Simulation summary

Formula, Symmetry, Case, Theory, Remark, Result
gas-phase reaction Zr(NH2)(NMe2)3 → Zr(NMe2)3 + NH2, -, -, a collision-limit estimate on ωB97M(2)//PBE0-D3(BJ), not checked against measurements, log10 of an upper bound on the high-pressure rate constant in s⁻¹ (200 °C) -29.0; log10 of an upper bound on the high-pressure rate constant in s⁻¹ (300 °C) -20.9; log10 of an upper bound on the high-pressure rate constant in s⁻¹ (400 °C) -15.3
Mo, No. 229, [221] tensile deformation with full transverse and shear relaxation, PBEsol, not checked against measurements; in r2SCAN an instability sets in before the peak, engineering tensile strain at the peak stress 23.5 %
CuAu-ordered GaAlAs2, P-4m2, "Ba on Ga's site, an ordered alloy", HSE06, not checked against measurements, zero phonon line (electron capture at charge 0) 1.18 eV; relaxation energy (electron capture at charge 0) 0.26 eV; mean phonon energy (electron capture at charge 0) 22 meV; classical barrier to nonradiative capture (electron capture at charge 0) 0.84 eV; emission peak if radiative (electron capture at charge 0) 0.93 eV; emission width at 300 K (electron capture at charge 0) 0.28 eV
a-SiO₂ with an OH site density of 4.1 sites/nm², -, "reaction O-H* + Hf(NMe2)4 → O-Hf(NMe2)3* + HNMe2 (Hf(NMe2)4 = tetrakis(dimethylamido)hafnium) at a full inhibitor layer of acetic acid (bound by AcOH + OH* → C2H3O2* + H2O; 3.4 per nm²), at a gas pressure of 10 Pa, in a 1.45 nm² simulation cell", transition-state theory on HSE06-D3(BJ)//r2SCAN+rVV10, "not checked against measurements; from a constrained structure, not a true saddle; one patch of a glass that a learned potential made; the slab has a lower form; with estimated vibrations", log10 of the rate constant of the reaction from the adsorbed state in s⁻¹ (250 °C) 1.0
"polar o-phase HfO₂ (Pca2_1) doped with Sc on 6.25% of cation sites, with 1.56% of the O sites vacant for charge compensation and a further 1.56% vacant uncompensated", -, "zero stress, one Hf₃₀Sc₂O₆₂ SQS supercell, coherent switching, oxygen moving across the cation planes, Pbcm pathway", r2SCAN, not checked against measurements, "switching barrier 179.1 meV per formula unit; energy of the reversed state relative to the start, with the dopants left in place 11.7 meV per formula unit; spontaneous polarization (half the charge switched along c) 68.6 μC/cm²"
second intermediate in the aqueous cleavage of the Ge-Ge bond of Ge(GeH3)(OH)2-GeH3 (a cluster model of germanium) by HF, -, "3 further explicit waters, etchant at 1 mol/L, associative path; at this point: with the bond broken and a new group on the center", B3LYP-D4/C-PCM, -, Ge-Ge distance (bond to the leaving group) 4.198 Å; Ge-F distance (new bond) 1.795 Å; angle between the new bond and the bond to the leaving group 107 degrees
clean W(100), -, "one impact of a neutral 15 eV He atom, θ = 0° from the surface normal, impact parameters b1 = 1.65 Å and b2 = 1.80 Å (both top-layer W), T_slab = 0 K, depth = 0 at the topmost host atom, negative above", r2SCAN molecular dynamics, "one trajectory, not a mean", distance from the projectile to its nearest atom (at 0.5 fs) 3.49 Å; distance from the projectile to its nearest atom (at 2.9 fs) 2.93 Å; distance from the projectile to its nearest atom (at 5.4 fs) 2.42 Å; distance from the projectile to its nearest atom (at 7.9 fs) 2.00 Å; distance from the projectile to its nearest atom (at 10.5 fs) 1.73 Å; distance from the projectile to its nearest atom (at 13.5 fs) 1.44 Å
zero-bias junction of w-Al₀.₆₇Sc₀.₃₃N(0001) with Ti-terminated TiN(111) on both sides, -, "8 cation planes thick, ordered alloy with zigzag chains of the rarer cation, rock-salt TiN strained to fit the film, single domain, with 1/3 N added for each outermost cation at its top interface, polarized away from the top interface, planes counted from the interface that the polarization points away from", r2SCAN+rVV10, not checked against measurements; the electrode is strained by up to 5.6%; an interface reacted, mean cation Bader charge in cation plane 7 2.22 e; mean cation Bader charge in cation plane 8 1.72 e